ordered Sn0.5Si0.25Ge0.25O2 (I-4m2, no. 119) by DFT-PBEsol => ε(0) 14.1
ordered Zn0.5Hg0.5SnSe2 (P2/m, no. 10) by PET-OMat-S (machine-learned potential) => volume 24.8 A^3/atom
Ni3Ge (P63/mmc) by vdW-DF-cx (remark: doubtful: it includes the strain energy of another functional's geometry) => formation energy per atom -0.30 eV/atom; vs experiment: Ni3Ge (Pm-3m): formation enthalpy -117 kJ/mol
trichromium silicide (Fm-3m, no. 225) by MACE-MPA-0 (machine-learned potential) => speed of sound (longitudinal, polycrystalline) 6.661 km/s, v_t (polycrystal) 3.133 km/s, Debye temperature derived from elastic moduli 467.1 K; vs experiment: Cr3Si (Pm-3n): Debye temperature 439 K (film, from parallel-resistor fit to resistivity curve, Bloch-Grüneisen resistivity fit)
K2Ag2TiS4 (P2, no. 3), 50% unlike-species pairs, C222 ordering by DFT-r2SCAN => volume 24.2 A^3/atom
Ag4In3SbO4S4 (I4mm, no. 107) by DFT-r2SCAN => formation energy per atom -0.71 eV/atom
PdPtNi4B2 (Amm2), +1.6% biaxial strain in the (001) plane, other dimensions held by DFT-r2SCAN => mean nearest-neighbor separation 2.106 Å, minimum distance from Ni to its nearest neighbors 2.048 Å, longest Ni–neighbour distance in the first coordination sphere 2.062 Å
MnPt7 (R-3m) by WC => magnetization M 0.00 μB/atom